Calculated properties

GGA-PBE predicts that TaC [P63/mmc] has a density of states within about 0.2 eV of the Fermi level of 0.430 states/eV per atom and a mean Fermi velocity of 6.241 10⁵ m/s.
r²SCAN gives the (100) surface of MgZnO2 [Cmmm] (7.8 Å film) a surface energy of 3.2 J/m².
GW (G0W0 from PBE) predicts that AlGaIn2O6 [R3] has a computed band gap of 3.8 eV.
GGA-PBE predicts that the Fe<sub>Mo</sub> defect (next to 3 S, 2 Se and 1 Te) in a sheet of Mo<sub>2</sub>S<sub>2</sub>SeTe (12.5% Fe) (remark: doubtful) has an electron affinity of 4.0 eV.
SevenNet-0 (machine-learned potential) gives the Ga<sub>Pb</sub> defect (site 2 of 3) in O<sub>9</sub>Pb<sub>3</sub>Ti<sub>2</sub>Zr [P4mm] (1 in 6) a substitution energy of 0.6 eV.
r²SCAN gives the (010) surface of TiIrO4 [Cmmm] (9.7 Å film) a density of states within about 0.2 eV of the Fermi level of 0.465 states/eV per atom.
As measured, SiO2 (amorphous) has a mean surface energy of 0.27 J/m² (surface enthalpy). GGA-PBEsol predicts that the (001) face of low cristobalite (silicon dioxide) (7.0 Å film) has a surface energy of 2.0 J/m².
HSE gives the (100) surface of Li3PSe4 [I-42m] (8.9 Å film) an electron affinity of 3.9 eV.